Calculated properties

DFT (PBEsol) gives SrMnSb2 [I-4m2] (at 8 GPa) a net magnetic moment of 0.00 μB per atom.
DFT-LDA gives the lanthanum manganese aluminum carbide La3Mn3Al2C2 [P-4m2, No. 115] a net magnetic moment of 0.64 μB per atom.
DFT-LDA gives the Co-Pd compound Co5Pd2 [C2/m, No. 12] a net magnetic moment of 1.28 μB per atom.
r2SCAN meta-GGA gives CoV2O3F6 [C2, No. 5] a net magnetic moment of 0.42 μB per atom.
PW91 gives Co5Ge2Si3 [P4/mmm, No. 123] (+1% (001) biaxial strain) a net magnetic moment of 0.31 μB per atom.
PW91 gives VO2 (vanadium(IV) oxide) [Pnma, No. 62] a net magnetic moment of 0.33 μB per atom.
DFT (PBE) predicts that the hafnium chromium nitride Hf2CrN3 [P-3m1, No. 164] (+1.5% (0001) biaxial strain) (remark: doubtful) has a net magnetic moment of 0.34 μB per atom.
DFT (PBE) gives W3Mo3Co7 [R3m] (+2% uniaxial strain along [0001]) a net magnetic moment of 0.13 μB per atom.